Relaxed structures from a DFT study of atomic I adsorbed on Si-terminated tetragonal WSi2(112) precovered with 6.4 I per nm²

They can include metastable forms and reference structures, such as a clean host or a free molecule. Learned potentials proposed many of the starting structures, and made any amorphous part.

A slab (I9Si60W24), relaxed in rev-vdW-DF2 with the first 48 atoms held:
93
Lattice="12.8777 0 0 -3.2607 9.6582 0 0 0 25" pbc="T T F"
Si 3.079 3.092 6
Si 9.518 3.092 6
Si -0.154 6.311 6
Si 6.285 6.311 6
Si 3.051 9.531 6
Si 9.49 9.531 6
Si 5.51 2.3 6.67
Si 11.949 2.3 6.67
Si 2.276 5.519 6.67
Si 8.715 5.519 6.67
Si -0.957 8.739 6.67
Si 5.482 8.739 6.67
W 1.479 1.485 7.322
W 7.918 1.485 7.322
W 4.685 4.705 7.322
W 11.124 4.705 7.322
W 1.451 7.924 7.322
W 7.89 7.924 7.322
Si 3.887 0.671 7.973
Si 10.326 0.671 7.973
Si 0.654 3.89 7.973
Si 7.093 3.89 7.973
Si 3.86 7.109 7.973
Si 10.299 7.109 7.973
Si 3.085 3.098 8.643
Si 9.524 3.098 8.643
Si -0.148 6.317 8.643
Si 6.29 6.317 8.643
Si 3.057 9.537 8.643
Si 9.496 9.537 8.643
W 5.493 2.283 9.294
W 11.932 2.283 9.294
W 2.26 5.503 9.294
W 8.699 5.503 9.294
W -0.973 8.722 9.294
W 5.465 8.722 9.294
Si 1.462 1.468 9.946
Si 7.901 1.468 9.946
Si 4.668 4.688 9.946
Si 11.107 4.688 9.946
Si 1.435 7.907 9.946
Si 7.874 7.907 9.946
Si 3.893 0.676 10.616
Si 10.332 0.676 10.616
Si 0.66 3.896 10.616
Si 7.099 3.896 10.616
Si 3.866 7.115 10.616
Si 10.304 7.115 10.616
W 3.066 3.102 11.251
W 9.511 3.094 11.278
W -0.136 6.294 11.304
W 6.279 6.293 11.275
W 3.043 9.517 11.255
W 9.498 9.54 11.261
Si 5.423 2.304 11.885
Si 11.961 2.294 11.884
Si 8.72 5.5 11.879
Si 2.217 5.557 11.905
Si -0.957 8.737 11.888
Si 5.423 8.728 11.921
Si 1.492 1.501 12.628
Si 4.845 4.636 12.605
Si 7.99 1.419 12.668
Si 1.503 7.941 12.722
Si 7.887 7.91 12.723
Si 11.134 4.673 12.766
W 10.37 0.677 13.122
W 10.287 7.133 13.102
W 3.871 0.671 13.182
W 0.681 3.818 13.281
W 7.189 3.935 13.257
W 3.923 7.16 13.286
Si 9.476 9.468 13.85
Si 9.576 3.024 13.876
Si 6.366 6.283 13.851
Si -0.276 6.609 13.852
Si 3.009 4.734 14.005
Si 6.056 1.686 14.099
Si 11.996 2.155 14.514
Si 9.051 5.442 14.499
Si 5.926 8.608 14.51
Si -1.094 8.903 14.547
Si 2.718 9.085 14.526
Si 2.787 2.48 14.574
I 0.237 5.145 15.832
I 6.525 3.223 16.025
I 3.857 6.082 16.02
I 11.672 2.054 17.003
I 9.087 5.445 17.012
I -1.515 8.542 16.992
I 6.248 8.538 16.999
I 2.255 9.175 17.018
I 2.713 2.584 17.11

A slab (I9Si60W24), relaxed in rev-vdW-DF2 with the first 48 atoms held:
93
Lattice="12.8777 0 0 -3.2607 9.6582 0 0 0 25" pbc="T T F"
Si 3.079 3.092 6
Si 9.518 3.092 6
Si -0.154 6.311 6
Si 6.285 6.311 6
Si 3.051 9.531 6
Si 9.49 9.531 6
Si 5.51 2.3 6.67
Si 11.949 2.3 6.67
Si 2.276 5.519 6.67
Si 8.715 5.519 6.67
Si -0.957 8.739 6.67
Si 5.482 8.739 6.67
W 1.479 1.485 7.322
W 7.918 1.485 7.322
W 4.685 4.705 7.322
W 11.124 4.705 7.322
W 1.451 7.924 7.322
W 7.89 7.924 7.322
Si 3.887 0.671 7.973
Si 10.326 0.671 7.973
Si 0.654 3.89 7.973
Si 7.093 3.89 7.973
Si 3.86 7.109 7.973
Si 10.299 7.109 7.973
Si 3.085 3.098 8.643
Si 9.524 3.098 8.643
Si -0.148 6.317 8.643
Si 6.29 6.317 8.643
Si 3.057 9.537 8.643
Si 9.496 9.537 8.643
W 5.493 2.283 9.294
W 11.932 2.283 9.294
W 2.26 5.503 9.294
W 8.699 5.503 9.294
W -0.973 8.722 9.294
W 5.465 8.722 9.294
Si 1.462 1.468 9.946
Si 7.901 1.468 9.946
Si 4.668 4.688 9.946
Si 11.107 4.688 9.946
Si 1.435 7.907 9.946
Si 7.874 7.907 9.946
Si 3.893 0.676 10.616
Si 10.332 0.676 10.616
Si 0.66 3.896 10.616
Si 7.099 3.896 10.616
Si 3.866 7.115 10.616
Si 10.304 7.115 10.616
W 9.47 9.501 11.243
W 3.084 3.112 11.26
W 9.517 3.111 11.274
W -0.151 6.307 11.255
W 6.295 6.29 11.299
W 3.058 9.544 11.265
Si 12.032 2.203 11.889
Si 5.502 2.293 11.884
Si 2.27 5.507 11.878
Si 8.639 5.58 11.918
Si 5.493 8.732 11.887
Si -1.022 8.77 11.9
Si 7.918 1.489 12.52
Si 11.241 4.734 12.493
Si 4.692 4.679 12.743
Si 1.437 7.908 12.756
Si 7.968 7.973 12.858
W 3.898 0.681 13.124
Si 1.336 1.336 13.066
W 3.857 7.134 13.107
W 10.294 0.713 13.191
W 7.139 3.788 13.319
W 0.707 3.926 13.254
W 10.371 7.133 13.263
Si 3.09 3.021 13.818
Si -0.062 6.295 13.849
Si 6.19 6.621 13.854
Si 3.022 9.467 13.858
Si 9.452 4.659 14.027
Si 11.287 2.833 14.131
Si 9.341 9.517 14.271
Si 5.515 2.131 14.526
Si 2.617 5.431 14.492
Si -0.586 8.613 14.495
Si 5.359 8.886 14.563
Si 8.869 2.301 14.677
I 6.561 5.101 15.828
I 0.02 3.337 16.029
I 10.068 6.176 15.989
I 8.95 9.45 16.855
I 5.178 1.984 17.009
I 2.699 5.363 17.01
I -0.103 8.37 16.953
I 5.098 8.46 17.021
I 9.062 2.534 17.176

A slab (I9Si60W24), relaxed in rev-vdW-DF2 with the first 48 atoms held:
93
Lattice="12.8777 0 0 -3.2607 9.6582 0 0 0 25" pbc="T T F"
Si 3.079 3.092 6
Si 9.518 3.092 6
Si -0.154 6.311 6
Si 6.285 6.311 6
Si 3.051 9.531 6
Si 9.49 9.531 6
Si 5.51 2.3 6.67
Si 11.949 2.3 6.67
Si 2.276 5.519 6.67
Si 8.715 5.519 6.67
Si -0.957 8.739 6.67
Si 5.482 8.739 6.67
W 1.479 1.485 7.322
W 7.918 1.485 7.322
W 4.685 4.705 7.322
W 11.124 4.705 7.322
W 1.451 7.924 7.322
W 7.89 7.924 7.322
Si 3.887 0.671 7.973
Si 10.326 0.671 7.973
Si 0.654 3.89 7.973
Si 7.093 3.89 7.973
Si 3.86 7.109 7.973
Si 10.299 7.109 7.973
Si 3.085 3.098 8.643
Si 9.524 3.098 8.643
Si -0.148 6.317 8.643
Si 6.29 6.317 8.643
Si 3.057 9.537 8.643
Si 9.496 9.537 8.643
W 5.493 2.283 9.294
W 11.932 2.283 9.294
W 2.26 5.503 9.294
W 8.699 5.503 9.294
W -0.973 8.722 9.294
W 5.465 8.722 9.294
Si 1.462 1.468 9.946
Si 7.901 1.468 9.946
Si 4.668 4.688 9.946
Si 11.107 4.688 9.946
Si 1.435 7.907 9.946
Si 7.874 7.907 9.946
Si 3.893 0.676 10.616
Si 10.332 0.676 10.616
Si 0.66 3.896 10.616
Si 7.099 3.896 10.616
Si 3.866 7.115 10.616
Si 10.304 7.115 10.616
W 9.492 9.528 11.237
W 3.075 3.098 11.28
W 9.511 3.102 11.258
W -0.163 6.288 11.273
W 6.294 6.293 11.277
W 3.061 9.54 11.263
Si 5.507 2.29 11.893
Si 11.915 2.3 11.912
Si 2.277 5.508 11.891
Si 8.651 5.552 11.892
Si -0.96 8.718 11.887
Si 5.499 8.744 11.886
Si 7.937 1.494 12.637
Si 11.237 4.62 12.592
Si 1.484 1.454 12.742
Si 4.687 4.653 12.733
Si 1.47 7.898 12.766
Si 7.875 7.909 12.759
W 3.907 0.674 13.125
W 3.894 7.138 13.108
W 10.351 0.705 13.177
W 10.353 7.171 13.217
W 7.11 3.819 13.29
W 0.714 3.895 13.274
Si 9.507 9.423 13.789
Si 3.101 2.991 13.914
Si -0.12 6.317 13.875
Si 6.204 6.471 13.87
Si 3.079 9.438 13.863
Si 9.39 4.851 14.058
Si -0.52 1.929 14.495
Si 5.646 2.028 14.51
Si 2.753 5.374 14.498
Si -0.55 8.633 14.529
Si 5.558 8.794 14.532
Si 9.239 2.563 14.551
I -0.408 4.601 15.9
I 6.429 4.92 15.858
I 9.508 6.726 15.924
I 0.029 1.232 16.883
I 5.366 1.767 17
I 2.899 5.463 17.017
I -0.214 8.374 17.009
I 5.606 8.511 17.019
I 9.191 2.689 17.085

A slab (I9Si60W24), relaxed in rev-vdW-DF2 with the first 48 atoms held:
93
Lattice="12.8777 0 0 -3.2607 9.6582 0 0 0 25" pbc="T T F"
Si 3.079 3.092 6
Si 9.518 3.092 6
Si -0.154 6.311 6
Si 6.285 6.311 6
Si 3.051 9.531 6
Si 9.49 9.531 6
Si 5.51 2.3 6.67
Si 11.949 2.3 6.67
Si 2.276 5.519 6.67
Si 8.715 5.519 6.67
Si -0.957 8.739 6.67
Si 5.482 8.739 6.67
W 1.479 1.485 7.322
W 7.918 1.485 7.322
W 4.685 4.705 7.322
W 11.124 4.705 7.322
W 1.451 7.924 7.322
W 7.89 7.924 7.322
Si 3.887 0.671 7.973
Si 10.326 0.671 7.973
Si 0.654 3.89 7.973
Si 7.093 3.89 7.973
Si 3.86 7.109 7.973
Si 10.299 7.109 7.973
Si 3.085 3.098 8.643
Si 9.524 3.098 8.643
Si -0.148 6.317 8.643
Si 6.29 6.317 8.643
Si 3.057 9.537 8.643
Si 9.496 9.537 8.643
W 5.493 2.283 9.294
W 11.932 2.283 9.294
W 2.26 5.503 9.294
W 8.699 5.503 9.294
W -0.973 8.722 9.294
W 5.465 8.722 9.294
Si 1.462 1.468 9.946
Si 7.901 1.468 9.946
Si 4.668 4.688 9.946
Si 11.107 4.688 9.946
Si 1.435 7.907 9.946
Si 7.874 7.907 9.946
Si 3.893 0.676 10.616
Si 10.332 0.676 10.616
Si 0.66 3.896 10.616
Si 7.099 3.896 10.616
Si 3.866 7.115 10.616
Si 10.304 7.115 10.616
W 3.083 3.094 11.259
W 9.502 3.095 11.255
W -0.163 6.299 11.262
W 6.297 6.295 11.293
W 3.055 9.539 11.258
W 9.483 9.519 11.308
Si 5.506 2.3 11.879
Si 2.287 5.5 11.874
Si 8.646 5.566 11.898
Si -0.969 8.731 11.879
Si 5.49 8.731 11.894
Si 11.904 2.257 12.111
Si 7.908 1.502 12.606
Si 11.281 4.617 12.584
Si 1.487 1.506 12.718
Si 4.677 4.677 12.748
Si 1.445 7.901 12.712
Si 7.937 7.923 12.838
W 3.911 0.675 13.11
W 3.845 7.134 13.106
W 10.253 0.672 13.239
W 0.773 3.948 13.203
W 10.38 7.124 13.226
W 7.098 3.826 13.274
Si 3.129 3.034 13.848
Si -0.083 6.274 13.835
Si 6.163 6.581 13.847
Si 3.005 9.48 13.843
Si -3.156 9.451 13.876
Si 9.441 4.773 14.002
Si 5.53 2.156 14.503
Si 9.131 2.546 14.531
Si 2.502 5.5 14.487
Si -0.513 8.58 14.483
Si 5.288 8.898 14.555
Si 11.577 0.968 15.322
I -0.028 3.138 15.797
I 6.554 5.099 15.834
I 10.024 6.298 15.998
I 5.199 2.016 16.997
I 2.475 5.408 17.002
I 4.912 8.498 16.999
I -0.311 8.587 16.982
I 9.062 2.631 17.09
I 8.629 9.565 17.545

A slab (I9Si60W24), relaxed in rev-vdW-DF2 with the first 48 atoms held:
93
Lattice="12.8777 0 0 -3.2607 9.6582 0 0 0 25" pbc="T T F"
Si 3.079 3.092 6
Si 9.518 3.092 6
Si -0.154 6.311 6
Si 6.285 6.311 6
Si 3.051 9.531 6
Si 9.49 9.531 6
Si 5.51 2.3 6.67
Si 11.949 2.3 6.67
Si 2.276 5.519 6.67
Si 8.715 5.519 6.67
Si -0.957 8.739 6.67
Si 5.482 8.739 6.67
W 1.479 1.485 7.322
W 7.918 1.485 7.322
W 4.685 4.705 7.322
W 11.124 4.705 7.322
W 1.451 7.924 7.322
W 7.89 7.924 7.322
Si 3.887 0.671 7.973
Si 10.326 0.671 7.973
Si 0.654 3.89 7.973
Si 7.093 3.89 7.973
Si 3.86 7.109 7.973
Si 10.299 7.109 7.973
Si 3.085 3.098 8.643
Si 9.524 3.098 8.643
Si -0.148 6.317 8.643
Si 6.29 6.317 8.643
Si 3.057 9.537 8.643
Si 9.496 9.537 8.643
W 5.493 2.283 9.294
W 11.932 2.283 9.294
W 2.26 5.503 9.294
W 8.699 5.503 9.294
W -0.973 8.722 9.294
W 5.465 8.722 9.294
Si 1.462 1.468 9.946
Si 7.901 1.468 9.946
Si 4.668 4.688 9.946
Si 11.107 4.688 9.946
Si 1.435 7.907 9.946
Si 7.874 7.907 9.946
Si 3.893 0.676 10.616
Si 10.332 0.676 10.616
Si 0.66 3.896 10.616
Si 7.099 3.896 10.616
Si 3.866 7.115 10.616
Si 10.304 7.115 10.616
W 3.093 3.093 11.265
W 9.499 3.104 11.257
W -0.163 6.315 11.275
W 6.301 6.305 11.318
W 3.074 9.534 11.289
W 9.487 9.51 11.291
Si 5.507 2.297 11.886
Si 11.913 2.314 11.899
Si 2.292 5.511 11.87
Si 8.648 5.532 11.905
Si -0.983 8.715 11.884
Si 5.469 8.736 12.019
Si 11.252 4.637 12.6
Si 7.964 7.906 12.636
Si 1.455 1.459 12.723
Si 7.958 1.515 12.654
Si 4.663 4.678 12.728
Si 1.404 7.889 12.773
W 3.857 0.674 13.108
W 0.714 3.9 13.131
W 10.398 0.728 13.172
W 3.81 7.078 13.167
W 7.082 3.834 13.295
W 10.36 7.142 13.258
Si 6.153 0.02 13.784
Si 3.045 3.017 13.86
Si -0.112 6.235 13.882
Si 6.125 6.546 13.895
Si 9.521 9.485 13.892
Si 9.417 4.688 14.007
Si -0.506 2.145 14.502
Si 5.32 2.331 14.522
Si 2.382 5.405 14.492
Si -0.654 8.647 14.495
Si 9.179 2.42 14.591
Si 6.774 8.668 14.833
I 3.837 8.428 15.769
I 6.555 5.02 15.893
I 10.144 6.107 16.01
I 4.956 2.014 16.998
I -0.139 2.186 16.965
I 2.343 5.308 17.01
I -0.549 8.626 17.014
I 8.826 2.296 17.072
I 7.456 8.448 17.235

A slab (I9Si60W24), relaxed in rev-vdW-DF2 with the first 48 atoms held:
93
Lattice="12.8777 0 0 -3.2607 9.6582 0 0 0 25" pbc="T T F"
Si 3.079 3.092 6
Si 9.518 3.092 6
Si -0.154 6.311 6
Si 6.285 6.311 6
Si 3.051 9.531 6
Si 9.49 9.531 6
Si 5.51 2.3 6.67
Si 11.949 2.3 6.67
Si 2.276 5.519 6.67
Si 8.715 5.519 6.67
Si -0.957 8.739 6.67
Si 5.482 8.739 6.67
W 1.479 1.485 7.322
W 7.918 1.485 7.322
W 4.685 4.705 7.322
W 11.124 4.705 7.322
W 1.451 7.924 7.322
W 7.89 7.924 7.322
Si 3.887 0.671 7.973
Si 10.326 0.671 7.973
Si 0.654 3.89 7.973
Si 7.093 3.89 7.973
Si 3.86 7.109 7.973
Si 10.299 7.109 7.973
Si 3.085 3.098 8.643
Si 9.524 3.098 8.643
Si -0.148 6.317 8.643
Si 6.29 6.317 8.643
Si 3.057 9.537 8.643
Si 9.496 9.537 8.643
W 5.493 2.283 9.294
W 11.932 2.283 9.294
W 2.26 5.503 9.294
W 8.699 5.503 9.294
W -0.973 8.722 9.294
W 5.465 8.722 9.294
Si 1.462 1.468 9.946
Si 7.901 1.468 9.946
Si 4.668 4.688 9.946
Si 11.107 4.688 9.946
Si 1.435 7.907 9.946
Si 7.874 7.907 9.946
Si 3.893 0.676 10.616
Si 10.332 0.676 10.616
Si 0.66 3.896 10.616
Si 7.099 3.896 10.616
Si 3.866 7.115 10.616
Si 10.304 7.115 10.616
W 3.08 3.113 11.284
W 9.496 3.102 11.268
W -0.167 6.316 11.289
W 6.298 6.29 11.27
W 3.052 9.538 11.28
W 9.489 9.519 11.274
Si 5.502 2.306 11.883
Si 11.943 2.336 11.876
Si 8.753 5.455 11.896
Si -0.987 8.718 11.888
Si 5.484 8.704 11.894
Si 2.267 5.507 11.992
Si 1.423 7.948 12.581
Si 7.833 8.027 12.607
Si 7.896 1.479 12.7
Si 4.698 4.756 12.676
Si 1.436 1.459 12.766
Si 11.084 4.699 12.847
W 3.89 0.656 13.114
W 10.334 0.712 13.117
W 0.628 3.878 13.169
W 3.889 7.183 13.194
W 7.048 3.889 13.298
W 10.374 7.166 13.283
Si 3.233 2.955 13.782
Si 9.597 3.021 13.848
Si -0.144 6.261 13.873
Si 2.997 9.526 13.868
Si 9.405 9.572 13.873
Si 7.96 6.2 14.057
Si 5.528 2.138 14.528
Si 11.902 2.374 14.501
Si 5.416 9.021 14.489
Si -1.087 9.103 14.501
Si 5.665 5.985 14.577
Si 2.049 6.745 14.779
I 1.987 3.91 15.751
I 8.176 3.33 15.921
I 9.609 6.648 16.032
I 5.159 1.758 16.994
I 11.675 2.57 17.02
I 5.415 5.547 17.04
I 5.5 9.274 16.969
I -1.508 9.615 16.952
I 1.697 7.405 17.163

A slab (I8Si60W24), relaxed in rev-vdW-DF2 with the first 48 atoms held:
92
Lattice="12.8777 0 0 -3.2607 9.6582 0 0 0 25" pbc="T T F"
Si 3.079 3.092 6
Si 9.518 3.092 6
Si -0.154 6.311 6
Si 6.285 6.311 6
Si 3.051 9.531 6
Si 9.49 9.531 6
Si 5.51 2.3 6.67
Si 11.949 2.3 6.67
Si 2.276 5.519 6.67
Si 8.715 5.519 6.67
Si -0.957 8.739 6.67
Si 5.482 8.739 6.67
W 1.479 1.485 7.322
W 7.918 1.485 7.322
W 4.685 4.705 7.322
W 11.124 4.705 7.322
W 1.451 7.924 7.322
W 7.89 7.924 7.322
Si 3.887 0.671 7.973
Si 10.326 0.671 7.973
Si 0.654 3.89 7.973
Si 7.093 3.89 7.973
Si 3.86 7.109 7.973
Si 10.299 7.109 7.973
Si 3.085 3.098 8.643
Si 9.524 3.098 8.643
Si -0.148 6.317 8.643
Si 6.29 6.317 8.643
Si 3.057 9.537 8.643
Si 9.496 9.537 8.643
W 5.493 2.283 9.294
W 11.932 2.283 9.294
W 2.26 5.503 9.294
W 8.699 5.503 9.294
W -0.973 8.722 9.294
W 5.465 8.722 9.294
Si 1.462 1.468 9.946
Si 7.901 1.468 9.946
Si 4.668 4.688 9.946
Si 11.107 4.688 9.946
Si 1.435 7.907 9.946
Si 7.874 7.907 9.946
Si 3.893 0.676 10.616
Si 10.332 0.676 10.616
Si 0.66 3.896 10.616
Si 7.099 3.896 10.616
Si 3.866 7.115 10.616
Si 10.304 7.115 10.616
W 3.093 3.094 11.253
W 9.506 3.103 11.26
W -0.171 6.308 11.27
W 6.293 6.296 11.282
W 3.066 9.541 11.265
W 9.492 9.515 11.26
Si 5.504 2.296 11.889
Si 11.916 2.295 11.91
Si 2.292 5.51 11.871
Si 8.645 5.558 11.893
Si -0.971 8.725 11.883
Si 5.498 8.743 11.894
Si 7.937 1.506 12.633
Si 11.251 4.638 12.624
Si 1.473 1.449 12.76
Si 4.668 4.661 12.756
Si 1.437 7.891 12.764
Si 7.898 7.917 12.808
W 3.907 0.671 13.117
W 0.725 3.901 13.142
W 3.86 7.13 13.116
W 10.346 0.707 13.188
W 10.361 7.171 13.249
W 7.1 3.823 13.293
Si 9.492 9.489 13.85
Si 3.086 3.018 13.864
Si -0.097 6.232 13.875
Si 6.173 6.504 13.857
Si 3.064 9.458 13.854
Si 9.389 4.814 14.038
Si -0.515 2.124 14.514
Si 5.594 2.069 14.511
Si 2.468 5.457 14.486
Si -0.59 8.627 14.488
Si 5.479 8.832 14.541
Si 9.234 2.538 14.571
I 6.455 5.002 15.86
I 9.833 6.436 16
I 0.005 1.826 16.947
I 5.267 1.867 16.999
I 2.422 5.364 16.981
I -0.346 8.512 16.983
I 5.427 8.466 17.022
I 9.101 2.635 17.086
